Simulation summary

Rb2O in P21/c, #14 by r²SCAN+rVV10 => formation energy from the elements -1.1 eV/atom; vs expt.: Rb2O (antifluorite, Fm-3m): formation enthalpy -330 kJ/mol, or -1.14 eV/atom (298 K)
Tb3Ni2Sb2As in R3m by DFT-r2SCAN => formation energy from the elements -1.1 eV/atom